{"compound": "TiNb5NiPt", "space_group": "Pmm2", "system": "+0.75% biaxial strain in the (100) plane", "method": "DFT-PBEsol", "density of states within about 0.2 eV of the Fermi level [states/eV per atom]": 0.825, "energy relative to the unstrained cell [meV/atom]": 2.349, "mean in-plane stress, positive in tension [GPa]": 3.077}
{"compound": "Ta2Se3", "space_group": "P2_1/m", "method": "OFR2", "density of states within about 0.2 eV of the Fermi level [states/eV per atom]": 0.429}
{"compound": "A15 V3Sn", "space_group": "Pm-3n", "method": "v2-sregTM", "density of states within about 0.2 eV of the Fermi level [states/eV per atom]": 1.538}
{"compound": "Nb5Se4", "space_group": "I4/m", "system": "+1.5% shear strain between [001] and [100]", "method": "rev-vdW-DF2", "density of states within about 0.2 eV of the Fermi level [states/eV per atom]": 0.570}